First-principles data

Compound  System  Method  Remark  log10(equilibrium coverage) of the molecularly adsorbed species at 250 °C, as a fraction of sites and with reactions neglected
amorphous SiO2 film surface with an areal OH density of 4.1/nm²  dichlorobis(cyclopentadienyl)hafnium adsorbed on a full inhibitor layer of (dimethylamino)trimethylsilane (bound by SiMe3(NMe2) + H* → SiC3H9* + C2H7N; 2.8 per nm²), 1.45 nm² supercell, gas pressure 10 Pa  transition-state theory on rev-vdW-DF2//r2SCAN+rVV10  not checked against measurements; one patch of a glass that a learned potential made; the slab has a lower form; with estimated vibrations  -9.3
bare TiN(100)  RuO4 adsorbed on a full inhibitor layer of 1,2,4-triazole (bound by triazole → C2H2N3* + ½ H2; 5.6 per nm²), less one molecule per cell,, 1.78 nm² cell, gas at 10 Pa  transition-state theory on optB88-vdW//r2SCAN+rVV10  not checked against measurements; with estimated vibrations  0.0
bare Ru(0001)  bis(ethylcyclopentadienyl)ruthenium adsorbed on a full inhibitor layer of (dimethylamino)trimethylsilane (bound by SiMe3(NMe2) → SiC5H14N* + ½ H2; 1.9 per nm²), 1.57 nm² cell, gas at 10 Pa  transition-state theory on r2SCAN+rVV10  not checked against measurements; with estimated vibrations  -9.1
amorphous Si3N4, surface groups: 4.3 NH2/nm² + 4.3 NH/nm²  TiCl4 adsorbed on a full inhibitor layer of acetic acid (bound by AcOH + NH2* → C2H3O2* + NH3; 4.3 per nm²), 1.16 nm² supercell, gas pressure 10 Pa  transition-state theory on optB88-vdW//r2SCAN+rVV10  not checked against measurements; one patch of a glass that a learned potential made; the slab has a lower form; with estimated vibrations  -3.0
amorphous HfO2 film surface with an areal OH density of 6.7/nm²  tetrakis(ethylmethylamido)hafnium adsorbed on a full inhibitor layer of butanethiol (bound by BuSH + OH* → C4H9S* + H2O; 3.3 per nm²), 1.19 nm² supercell, gas pressure 10 Pa  transition-state theory on optB88-vdW//r2SCAN+rVV10  not checked against measurements; one patch of a glass that a learned potential made; with estimated vibrations  -6.0
bare W(110) slab  tris(dimethylamino)silane adsorbed on a full inhibitor layer of aniline (bound by aniline → C6H6N* + ½ H2; 2.0 per nm²), 1.48 nm² supercell, gas pressure 10 Pa  transition-state theory on rev-vdW-DF2//r2SCAN+rVV10  not checked against measurements; its electronic state is in doubt; with estimated vibrations  -7.0
amorphous Al2O3 film surface with an areal OH density of 7.2/nm²  dicarbonyl(cyclopentadienyl)(ethyl)ruthenium adsorbed, 1.11 nm² supercell, gas pressure 10 Pa  transition-state theory on HSE06-D3(BJ)//r2SCAN+rVV10  not checked against measurements; includes a surface proton's move; one patch of a glass that a learned potential made; the slab has a lower form  -5.5
bare Cu(111)  acetic acid adsorbed, 0.88 nm² cell, gas at 10 Pa  transition-state theory on optB88-vdW//r2SCAN+rVV10  not checked against measurements  -7.3